CN|Si5|CH3 at −1% strain with 22×10¹² electrons per cm² / r2SCAN / Stark shift of the gap: -69 meV
Cl|Si3|CN at −1% strain with 6×10¹² electrons per cm² / our DFT code (LDA, charged gate) / Stark shift of the gap: 3 meV
H|Si4|H at +1.5% strain with 12×10¹² holes per cm² / Quantum ESPRESSO (PBE, charged gate) / Stark shift of the gap: -29 meV / gate voltage: -1.22 V / capacitance-equivalent thickness: 1.75 nm
H–Ge₂Si₂–H (strain ε = −2.5%, electron concentration ns = 2.2×10¹³ cm⁻²) / VASP (PBE, rigid bands) / Stark shift of the gap: 108 meV / gate voltage: 2.72 V / capacitance-equivalent thickness: 1.70 nm
H|Ge2|Br at +1% strain with 25×10¹² electrons per cm² / VASP (PBE, rigid bands) / Stark shift of the gap: -66 meV / gate voltage: 2.95 V / capacitance-equivalent thickness: 1.87 nm
H|Si2Ge1|H at +1% strain with 24.5×10¹² holes per cm² / Quantum ESPRESSO (PBE, charged gate) / Stark shift of the gap: -95 meV
CN–Ge₁Si₁Ge₁Si₁Ge₁–F slab at −3% strain and an electron doping level of 8.3×10¹² cm⁻² / Quantum ESPRESSO (PBE, charged gate) / Stark shift of the gap: -116 meV / gate voltage: -2.83 V / capacitance-equivalent thickness: 1.82 nm
H|Si2|Cl at −3% strain with 16×10¹² electrons per cm² / VASP (PBE, rigid bands) / Stark shift of the gap: -28 meV / gate voltage: 2.56 V / capacitance-equivalent thickness: 1.66 nm
Br|Si3|H at +1% strain with 24×10¹² electrons per cm² / Quantum ESPRESSO (PBE, charged gate) / Stark shift of the gap: 36 meV / gate voltage: 1.65 V / capacitance-equivalent thickness: 1.40 nm
H/Ge₂/Br under 1% compressive strain at an electron sheet density of 1.25×10¹³ cm⁻² / VASP (PBE, rigid bands) / Stark shift of the gap: -69 meV
H–Si₆–Cl slab (ε = +1%, ps = 1.25×10¹³ cm⁻²) / VASP (PBE, rigid bands) / Stark shift of the gap: -152 meV
1.5% tensile-strained H/Si₅/H film with a sheet electron concentration of 16×10¹² cm⁻² / r2SCAN / Stark shift of the gap: -60 meV
CN|Ge1Si1|CN at +2% strain with 20×10¹² electrons per cm² / our DFT code (LDA, rigid bands) / Stark shift of the gap: 16 meV / gate voltage: -2.17 V / capacitance-equivalent thickness: 1.93 nm
H/Ge₂/CH3 under 2.5% compressive strain at an electron density of 2.2×10¹³ cm⁻² / our DFT code (LDA, charged gate) / Stark shift of the gap: -14 meV / gate voltage: 2.93 V / capacitance-equivalent thickness: 1.75 nm
CN|Ge1Si1Ge1|NC at −3% strain with 8.3×10¹² electrons per cm² / r2SCAN / Stark shift of the gap: -35 meV / capacitance-equivalent thickness: 1.82 nm
Br/Si₄/H (electrons, ns = 1.25×10¹³ cm⁻²) / VASP (PBE, rigid bands) / Stark shift of the gap: 32 meV / capacitance-equivalent thickness: 1.51 nm